| Crystal | Case | Method | Remark | ΔBE(Zr 3d5/2) relative to Zr bonded to 4 N in gas-phase Zr(NMe2)4 [eV] |
|---|---|---|---|---|
| hydroxylated β-Ga2O3(010), with 5.8 terminal OH and 5.8 bridging OH per nm² | Zr atom (in C6H18N3Zr; bonded to 3 N, and to 4 O of the surface) of the adsorbed product of the step O-H* + Zr(NMe2)4 → O-Zr(NMe2)3* + HNMe2, coverage 0.73 per nm² | PBEsol ΔSCF on r2SCAN+rVV10 geometries | not checked against measurements; the product may have lower forms; less sure for a transition metal in a compound | 0.34 |